- GaN, Cd_{Ga}–Fe_{Ga} center, charge -1, spin 5/2, about Cs symmetry, nucleus: Ga with 4 N at 1.94 to 1.95 Å, 3.19 Å from the atom with the most spin, mean of 2 alike: r2SCAN on HSE06 geometries (remark: the isotropic part lacks core polarization; in a test radical the isotropic part was over 25% off the all-electron value) ⁶⁹Ga isotropic hyperfine coupling 6.68 MHz, axial hyperfine coupling constant b of ⁶⁹Ga (with A∥ = a + 2b) 0.95 MHz
- monoclinic Ga2O3, Ti_{Ga}–O_{i} center, charge 0, spin 1/2, on the Ga site with 6 O at a mean 2.00 Å, about C1 symmetry, nucleus: Ga with 4 O at 1.83 to 1.90 Å, 2.38 Å from the atom with the most spin: DD-PBE0 on HSE06 geometries (remark: this charge is never the stable one; the isotropic part lacks core polarization) ⁶⁹Ga isotropic hyperfine coupling -35.6 MHz, axial hyperfine coupling constant b of ⁶⁹Ga (with A∥ = a + 2b) -0.89 MHz
- zinc-blende GaAs [F-43m], N on As's site next to Si on Ga's site, charge 0, spin 1/2, about Cs symmetry, nucleus: Ga with 4 As at 2.45 to 2.48 Å, 7.59 Å from the atom with the most spin, mean of 2 alike: HSE06 (remark: this charge is never the stable one; probably depends on the cell's size; rough, as it's sensitive to the k-mesh; the isotropic part lacks core polarization) ⁶⁹Ga isotropic hyperfine coupling 147 MHz, axial hyperfine coupling constant b of ⁶⁹Ga (with A∥ = a + 2b) 2.74 MHz
- GaP, Cr_{Ga}, charge -2, spin 5/2, about Td symmetry, nucleus: Ga with 4 P at 2.31 to 2.38 Å, 3.83 Å from the atom with the most spin, mean of 12 alike: r2SCAN on HSE06 geometries (remark: the isotropic part lacks core polarization; in a test radical the isotropic part was over 25% off the all-electron value) ⁶⁹Ga isotropic hyperfine coupling 40.4 MHz, axial hyperfine coupling constant b of ⁶⁹Ga (with A∥ = a + 2b) 0.69 MHz